First-principles data

Fe6C3N2 in R-3m, no. 166 / DFT (PBEsol) / volume: 9 A^3/atom
TaTi3C2Ge2 in Pmm2 / LAK / volume: 15 A^3/atom
Pd2AgY3Si2Ge in Amm2, no. 38 / r2SCAN meta-GGA / volume: 19 A^3/atom
O in I4/mmm / optB88-vdW / volume: 11 A^3/atom
Al8Ga2P4Sb5As in C2, no. 5 / HSE06 hybrid DFT / volume: 25 A^3/atom
TiSnSe4O12 in P-1 / DFT (PBEsol) / volume: 14 A^3/atom
YPdSn2 in P4/nmm / DFT (PBEsol) / volume: 22 A^3/atom
GaSc2N3 in Cmcm / DFT (PBEsol) / volume: 12 A^3/atom